First-principles data

compound & method & remark & result \\
\hline
In0.4375Al0.5625As/InAs0.1875P0.8125 on InP(001) & HSE06 + SOC & - & conduction band step from the first layer to the second layer -0.404 eV; valence band step from the second layer to the first layer 0.043 eV; theoretical band gap of the first layer 1.528 eV; theoretical band gap of the second layer 1.166 eV \\
CdS(10-10)/CoSi$_{2}$ interface & r2SCAN with HSE06 band edges & this method failed a lab check: a barrier's change between two contacts on one III–V crystal; this method failed a lab check: a barrier's change between two nitrides or other such compounds on Si or Ge & electron barrier height 0.32 eV; hole barrier height 1.84 eV \\